Simulation summary

free-standing Hf0.5Zr0.5O2 slab (parent phase: antipolar orthorhombic Pbca, orientation: (100), cation layers: 6), indices in the a, b, c = 10.0, 5.2, 5.1 Å setting, Hf/Zr alternating plane by plane, adsorbate-free by HSE06 on r2SCAN+rVV10 geometries (remark: not checked against measurements; it may have no barrier to the lower form; only metastable) => surface energy (mean of both faces) 1.84 J/m2, energy relative to the bulk monoclinic (P21/c) phase 563.9 meV per cation, magnitude of the difference between its faces' vacuum levels 0.00 eV